Ti₂SrBaO₆ in R3m, No. 160 by r²SCAN → shear modulus 62 GPa, tensile modulus 162 GPa
Hg₃AgLa₂ in P6/mmm, No. 191 by r²SCAN → shear modulus 23 GPa, tensile modulus 62 GPa
InGd in P4/mmm, No. 123 by r²SCAN → calculated energy gap 0.00 eV
Bi in I41/acd by r2SCAN+rVV10 → formation energy per atom 0.13 eV/atom
ZrSrSe₂S in Pnma, No. 62 by r2SCAN+rVV10 → formation energy per atom -1.98 eV/atom
NbHfLuO₆ in P-1, No. 2 by HSE06 with spin-orbit coupling → HSE06 direct–fundamental gap difference including SOC 0.03 eV, spin–orbit lowering of the HSE06 gap E_g 0.01 eV
Hg₂LaF₇ in Immm, No. 71 by r²SCAN → V/N 13.8 Å³/atom
CrSm₂N₃ in Immm, No. 71, spin polarization neglected by PBE → shear modulus 103 GPa, tensile modulus 257 GPa
elpasolite Cs2NaYBr6 in Fm-3m by DD-r2SCANH with spin-orbit coupling → calculated energy gap 7.03 eV
Mo₂NbN₂ in P6₃/mmc, No. 194, spin polarization neglected by r²SCAN → ρ 8.98 g cm⁻³, atomization energy per atom 6.17 eV/atom, density of states at the Fermi level 0.45 per eV per atom
CrSbO₄ in I4₁md, No. 109 by a study of an altermagnet's splitting in HSE06 (with PBE+U's k-mesh correction) → mean AM spin splitting at the HSE06 level 0.074 eV
AuPtPd in Pmma, No. 51 by r²SCAN → maximum local moment m_max 0.29 μB, net magnetization 0.10 T, magnitude of the spin polarisation of the Fermi-level density of states 20 %, E(lowest non-FM order) − E(FM) 0.0 meV per magnetic atom
CrMnLi₂O₄ in P-1, No. 2 by r2SCAN+U → ρ 4.29 g cm⁻³
ThSiO4 in I41/amd by r2SCAN+U+rVV10 → calculated direct band gap 5.69 eV
La2TaSbO8 in Cm by HSE06 → net magnetization 0.00 μB/atom
Mn₂NaO₄ in Pmma, No. 51 by r2SCAN+U → V/N 11.7 Å³/atom